Calculated properties

We ran r²SCAN shifted to the HSE06 gap on Bi4ZnO9 (P2/c) and found that its static refractive index n(0) is 2.38, its electronic part of the relative permittivity (εel) is 5.68, its index of refraction at 589 nm is 2.63, its long-wavelength refractive-index anisotropy is 0.095, its Δn at 589 nm is 0.170 and its direct absorption onset at α = 1 μm⁻¹ is 2.39 eV.

We ran r²SCAN+U shifted to the HSE06 gap on LiMoF4 (P2_1/c) and found that its static refractive index n(0) is 1.60, its electronic part of the relative permittivity (εel) is 2.55, its index of refraction at 589 nm is 1.62, its long-wavelength refractive-index anisotropy is 0.043, its Δn at 589 nm is 0.044 and its Abbe's number is 48.

When ordered CsRb0.5K0.5TeO3 (P-3m1) is calculated with r²SCAN shifted to the HSE06 gap, the static refractive index n(0) is 1.73, the electronic part of the relative permittivity (εel) is 2.99, the index of refraction at 589 nm is 1.76, the long-wavelength refractive-index anisotropy is 0.079, the Δn at 589 nm is 0.090 and the Abbe's number is 30.

We ran r²SCAN shifted to the HSE06 gap on ScTa(PO4)2(SO4) (Cc) and found that its static refractive index n(0) is 1.68, its electronic part of the relative permittivity (εel) is 2.81, its index of refraction at 589 nm is 1.70, its long-wavelength refractive-index anisotropy is 0.011, its Δn at 589 nm is 0.013 and its Abbe's number is 37.

We ran r²SCAN shifted to the HSE06 gap on NaLiB2N2H10 (P-1) and found that its static refractive index n(0) is 1.54, its electronic part of the relative permittivity (εel) is 2.36, its index of refraction at 589 nm is 1.55, its long-wavelength refractive-index anisotropy is 0.009, its Δn at 589 nm is 0.011 and its Abbe's number is 51.

We ran r²SCAN+rVV10 shifted to the HSE06 gap on C24H24O2S6 (P-1) and found that its static refractive index n(0) is 2.81, its electronic part of the relative permittivity (εel) is 7.90, its index of refraction at 589 nm is 2.02, its long-wavelength refractive-index anisotropy is 2.308, its Δn at 589 nm is 1.608 and its direct absorption onset at α = 1 μm⁻¹ is 0.84 eV.

We ran r²SCAN+rVV10 shifted to the HSE06 gap on Y2Te3 (yttrium(III) telluride) (Fddd) and found that its static refractive index n(0) is 2.87, its electronic part of the relative permittivity (εel) is 8.23, its index of refraction at 589 nm is 3.59, its long-wavelength refractive-index anisotropy is 0.008, its Δn at 589 nm is 0.071 and its direct absorption onset at α = 1 μm⁻¹ is 2.08 eV.

We ran r²SCAN+U shifted to the HSE06 gap on Ba3YU2O9 (Cm) and found that its static refractive index n(0) is 2.04, its electronic part of the relative permittivity (εel) is 4.15, its index of refraction at 589 nm is 2.16, its long-wavelength refractive-index anisotropy is 0.028, its Δn at 589 nm is 0.122 and its direct absorption onset at α = 1 μm⁻¹ is 2.22 eV.